Computed values

compound & symmetry & system & method & remark & result \\
\hline
AlPdPtMg & F4̄3m & - & DFT (PBEsol) & - & E_form -0.89 eV atom⁻¹ \\
Mg₂Pb₂SeSTe₂ & Pm & - & DFT (PBEsol) & - & transverse elastic wave velocity in the polycrystal 1.906 km/s; elastic-constant Debye temperature TD 212.9 K \\
AuNaF₂ & P6₃/mmc & lattice fixed to that of NaAgF₂ & HSE06 hybrid DFT & - & calculated energy gap 1.62 eV \\
NaInBr4 & I-4 & - & HISS+SOC & - & calculated minimum direct band gap 4.767 eV \\
AlNi₂Sr & R3̄m & - & DFT-LDA & without LO-TO splitting & highest-frequency Γ mode without LO–TO splitting 385 cm⁻¹ \\
AcLaTl2S4 & P2/m & - & HSE12s & - & hole eff. mass (directional harmonic avg.) 0.375 m₀; shear modulus (VRH average) 21.63 GPa; Hill-averaged Young's modulus 55.26 GPa; max. Γ phonon freq. (computed cell) 253.8 cm⁻¹; isotropic Poisson ratio (VRH) 0.277; longitudinal acoustic velocity (polycrystalline average) 3.377 km/s \\
V₂ZrN₃ & P4/mmm & - & PET-OMat-S (machine-learned potential) & - & lowest ω_opt(Γ) (< 0 if imaginary) -124.9 cm⁻¹ \\
Ni2InF8 & C2/m & - & r2SCAN+rVV10 & not the ground state & DOS within ~0.4 eV of EF 0.289 states/eV per atom; degree of spin polarisation around EF -89.99 %; largest atomic spin magnetic moment 2.012 Bohr magnetons \\
KRb₂Cl₃ & P3̄m1 & - & r2SCAN meta-GGA & - & lowest ω_opt(Γ) (< 0 if imaginary) 58.02 cm⁻¹ \\
ordered GaTe₀.₇₅Se₀.₂₅ & Pm & - & MVS & - & calculated minimum direct band gap 1.482 eV \\
Sr₃GeN₃ & R3̄ & - & DFT (PBEsol) & without LO-TO splitting & highest-frequency Γ mode without LO–TO splitting 579 cm⁻¹ \\
ZrCaH₆ & Fm3̄m & - & DFT (PBEsol) & - & hole eff. mass (directional harmonic avg.) 0.833 m₀; shear modulus (VRH average) 10.84 GPa; Hill-averaged Young's modulus 28.96 GPa; elastic stiffness c11 80.42 GPa; elastic stiffness c12 3.88 GPa \\